DFT results

crystal; theory; remark; activation barrier from the separately adsorbed reactants [eV]
surface reaction CH₃NC(CH₃)O* + O* ⟶ CH₃NC(CH₂)O* + OH* on the Ru(101̄1) slab; r2SCAN+rVV10//rev-vdW-DF2; "the same calculation in rev-vdW-DF2 missed its lab check; the barrier may be too low, as DFT didn't follow the whole path"; 1.20
surface reaction HCOOH* + F* ⟶ HCOO* + HF* on the Mo(321) slab; r2SCAN+rVV10//rev-vdW-DF2; "the same calculation in rev-vdW-DF2 missed its lab check; the top lies below the separated reactants or products"; 0.86